[hybrid DFT (HSE06)] Ca₃NF₃ (#221): calculated E_g (direct) = 3.34 eV, crystal density = 2.88 g/cm³, energy relative to the most stable decomposition products = 19 meV/atom
[DFT (r2SCAN)] YMgSn (#189): average volume per atom = 25.4 Å³/atom
[the study of a defect (r²SCAN, against HSE06's band edges)] CuCdAlS3 (Cm), Na on Al's site: formation energy of the defect with the Fermi level at mid-gap, under growth conditions that favour it = 0.78 eV
[r²SCAN+rVV10] Hg₇Cd₄PdTe₈S₄ (#1): magnetic moment = 0.00 μ_B/atom